First-principles data

According to DFT (r2SCAN), a C vacancy near the interface of SiO2 on 4H-SiC(11-20) (3.8 Å into the 4H-SiC from interface 2, at a site bonded to 4 Si) (remark: one site in one model; a metastable level in HSE06; includes a wider rearrangement of the stack; the carrier is trapped on other atoms nearby; the same calculation in HSE06 missed its lab check) has a transition level above valence band of 4H-SiC (-1/-2) of 2.17 eV.